crystal, functional, Si-F distance in the transition state (breaking bond) [Å], magnitude of the transition state's imaginary frequency (rigid slab) [cm-1], net Bader charge on the adsorbate in the transition state [e], zero-point correction to the forward barrier [eV]
"cleavage of fluorine from surface-bound SiHF₃, with SiHF₂ and F both staying adsorbed, on Mo₅Si₃(110) terminated by silicon", rev-vdW-DF2, 1.77, 56, -0.35, -0.03